Na2Pd3S4 [Immm] was studied in HSE06, where its calculated minimum vertical gap between the valence and conduction bands equals 1.44 eV. TlAuI3 [P2_1/c] was studied in HSE06, where its calculated minimum vertical gap between the valence and conduction bands equals 0.66 eV.